First-principles data

- TlGeSbBr6 (P312): GGA-PBEsol hole mass (harmonic mean over directions) 0.479 m_e, shear modulus (Hill average) 5.00 GPa, Young's modulus (Hill average) 13.55 GPa, elastic constant C11 28.16 GPa, elastic constant C12 17.74 GPa
- YPSe4 (P-1, triclinic): HSE06+D3(BJ) (remark: doubtful) hole mass (harmonic mean over directions) 1.061 m_e
- MnAs2F12 (P-1): rVV10 (remark: doubtful) hole mass (harmonic mean over directions) 4.694 m_e
- Ba3Si2GeO9 (R-3m, rhombohedral): mBJ hole mass (harmonic mean over directions) 1.931 m_e